DFT results

[RPBE] ScTaO₄ in P-4m2, #115 (remark: doubtful: it includes the strain energy of another functional's geometry): E_f = -2.81 eV per atom
[DFT-PBEsol] Nb₂Co₂CuAg in Pmma, #51: magnetic moment per atom = 0.17 μB per atom
[DFT (LDA)] Sn4ZnSe5 in I4/mmm, at 1 GPa: density of states within about 0.2 eV of the Fermi energy = 0.104 states/eV per atom
[DFT (r2SCAN)] HfV₃O₈ in Immm, #71: density of states within about 0.4 eV of the Fermi energy = 0.336 states/eV per atom, spin polarisation near the Fermi level = 99.90 %, maximum atom-resolved spin moment = 0.952 μB
[r2SCAN+rVV10] TiNbGeSi₃ in C222, #21 (remark: doubtful: it includes the strain energy of another functional's geometry): E_f = -0.49 eV per atom
[DFT (r2SCAN)] ordered TaW₀.₅Mo₀.₅C₂ in Amm2, #38: density of states within about 0.2 eV of the Fermi energy = 0.600 states/eV per atom
[GW (G0W0@PBE)] ordered Ga₀.₇₅Al₀.₂₅As in P3m1, #156: computed lowest direct bandgap = 1.397 eV [experiment: Ga0.75Al0.25As (alloy, F-43m): band gap 1.81 eV (film, 300 K, direct, reflectivity)]
[MACE-MPA-0 (machine-learned potential)] ordered In₀.₅Al₀.₅Sb in P3m1, #156: mean atomic volume = 32.9 Å^3/atom